We ran r2SCAN on an In atom (bonded to 5 O; to 4 O without the defect; 3.89 Å from the defect) at an O vacancy (charge 0; the missing O was bonded to 4 In; nearest metals In at 1.8 Å, In at 2.0 Å, In at 2.8 Å, In at 2.8 Å and In at 3.7 Å) in a-InZnO (In:Zn = 5:1) (remark: not checked against measurements; a learned potential made the glass; the structure isn't a minimum in HSE06; it may ionize in a larger cell; includes a lasting rearrangement of the glass; with the core hole its sign may differ) and found that its initial-state In 1s core-level binding energy shift relative to the In average in the defect-free film is -0.20 eV and its change in the atom's initial-state In 1s binding energy on introducing the defect is -0.10 eV. We ran HISS + one-dimensional multiphonon theory with HSE06 coupling on silver at the titanium position (AgTi) in rutile TiO2 (P42/mnm, tetragonal) (N↑ − N↓ equivalent to 0 μB at q = -1 and 1 μB at q = -2, higher-lying local minimum at q = -2) (remark: the spin is unsure; a lower electronic state was found; depends on the cell's size; the host also self-traps holes; other routes probably dominate; such values missed their lab check badly, and real capture can be far faster) and found that its hole capture cross section by direct multiphonon emission at room temperature for the defect in charge state -2 is 1.1e-17 cm². We ran CCSD(T)//ωB97X-D3(BJ) on the polar dissociation of an isolated SnI3 molecule by electron impact to isomerized SnI2⁺ and I⁻ (remark: not checked against measurements) and found that its thermochemical threshold at 0 K is 6.76 eV. When the RhF6/NH3 thermal ALD process for Rh on Rh(111) (doses: 10 Pa for 2 s then 100 Pa for 10 s, with 5 s purges) is calculated with a mean-field microkinetic model on RPBE//rev-vdW-DF2 (worse than guessing on published processes) (remark: this model missed its lab check; saturation is unsure, as dense layers rebuild the surface; no growth of Rh, with solid RhF3 favoured; that may be false, as this functional puts deposition too far uphill), the net Rh gain per ALD cycle at a substrate temperature of 100 °C is 0.00 atoms/nm² and the net Rh gain per ALD cycle at a substrate temperature of 200 °C is 0.00 atoms/nm². We ran harmonic transition-state theory on r2SCAN+rVV10//rev-vdW-DF2 on the reaction HCN* → CH* + N* on Si-terminated PtSi(011) (axes b < a < c) (remark: the same calculation in rev-vdW-DF2 missed its lab check on barriers; the surface itself rearranges; a lower minimum than the products' lies just after the saddle; a much lower path may exist) and found that its common logarithm of the rate constant of the back reaction in s⁻¹ per site, at 300 °C and unit coverages is 7.2. When a Ga atom (bonded to 4 O; 3.61 Å from the defect) at an O vacancy holding two H (charge 0; as two H on metals; the missing O was bonded to 4 In; nearest metals In at 2.1 Å, In at 2.2 Å, In at 2.6 Å, In at 2.6 Å and In at 3.3 Å) in amorphous In-Ga-Zn oxide (In:Ga:Zn = 4:2:3) is calculated with HSE06 on r2SCAN geometries (remark: such values missed their lab check; a learned potential made the glass), the ⁷¹Ga quadrupole coupling C_Q (eQV_zz/h) is -22.7 MHz. When an In atom (neighbours O at 2.08, 2.09, 2.11, 2.12 and 2.25 Å; nearest metal Ga at 3.12 Å; 4.31 Å from the defect) at an O vacancy (charge +1; the missing O was bonded to 1 In, 2 Ga and 1 Zn; nearest metals In at 1.8 Å, Ga at 2.1 Å, Zn at 2.1 Å, Ga at 2.2 Å and In at 3.8 Å) in amorphous oxide with a metal composition of In:Ga:Zn = 3:1:2 is calculated with r2SCAN (remark: a learned potential made the glass; it may ionize in a larger cell; this form is never the stable one in HSE06), the local s spin magnetization inside the PAW sphere is 0.004 electrons, the on-site p spin magnetisation within the PAW radius is 0.001 electrons and the d-orbital spin population in the atom's PAW sphere is 0.000 electrons. We ran binary-encounter-Bethe (BEB) theory on Hartree-Fock orbitals with an ωB97M-V threshold on gaseous AsOF3 (name: trifluorooxoarsenic) (remark: not checked against measurements) and found that its Maxwell-averaged electron ionisation rate coefficient ⟨σv⟩ at T_e = 2 eV is 2.8e-17 m³/s, its Maxwell-averaged electron ionisation rate coefficient ⟨σv⟩ at T_e = 3 eV is 3.5e-16 m³/s, its Maxwell-averaged electron ionisation rate coefficient ⟨σv⟩ at T_e = 5 eV is 3.5e-15 m³/s and its Maxwell-averaged electron ionisation rate coefficient ⟨σv⟩ at T_e = 10 eV is 2.6e-14 m³/s.